First-principles data

When Cl loss from cyclic CH(SiCl2)CHCHCHCH* to cyclic CH(SiCl)CHCHCHCH* and adsorbed Cl on Si-terminated CoSi2(111) is calculated with r2SCAN+rVV10//rev-vdW-DF2 (remark: the same calculation in rev-vdW-DF2 missed its lab check), the barrier height from the adsorbed reactant to the transition state is 0.44 eV.
When an isolated Si⁰–Rh⁰ atom pair (lowest electronic state found, relative to the separate atoms) is calculated with scalar-relativistic ωB97M-V (remark: not checked against measurements), the energy relative to the separated atoms at R = 0.5 Å is 1178.1 eV, the energy relative to the separated atoms at R = 0.6 Å is 672.1 eV, the energy relative to the separated atoms at R = 0.7 Å is 407.1 eV, the energy relative to the separated atoms at R = 0.8 Å is 254.1 eV, the energy relative to the separated atoms at R = 0.9 Å is 158.5 eV and the energy relative to the separated atoms at R = 1 Å is 96.45 eV.